- amorphous InGaZnO4, O atom (bonded to 1 In, 1 Ga and 1 Zn; 2.84 Å from the defect) at an O vacancy holding one H (charge -1; as H on metal; the missing O was bonded to 3 In and 1 Zn; nearest metals Zn at 1.5 Å, Zn at 1.7 Å, Zn at 1.8 Å, Zn at 2.4 Å and Zn at 3.2 Å): r2SCAN (remark: not checked against measurements; a learned potential made the glass; metals trap two of the electrons, and in HSE06 such forms are almost never as stable as charge +1; includes a lasting rearrangement of the glass; without the cell's charged background, about 0.2 eV higher per unit of positive charge; with the core hole its sign may differ) initial-state O 1s binding-energy shift (relative to its element's mean in the defect-free film) -0.47 eV, initial-state O 1s binding-energy shift (relative to the same atom without the defect) -0.09 eV
- amorphous InGaZnO_x (In/Ga/Zn molar ratio 1/3/2), O atom (bonded to 1 In, 1 Ga and 1 Zn; 3.66 Å from the defect) at an O vacancy holding one H (charge -1; as H on metal; the missing O was bonded to 1 In and 2 Ga; nearest metals Ga at 1.8 Å, Ga at 2.0 Å, Ga at 2.8 Å, In at 3.0 Å and Zn at 3.3 Å): r2SCAN (remark: not checked against measurements; a learned potential made the glass; metals trap two of the electrons, and in HSE06 such forms are almost never as stable as charge +1; includes a lasting rearrangement of the glass; without the cell's charged background, about 0.2 eV higher per unit of positive charge; with the core hole its sign may differ) initial-state O 1s binding-energy shift (relative to its element's mean in the defect-free film) -0.20 eV, initial-state O 1s binding-energy shift (relative to the same atom without the defect) -0.21 eV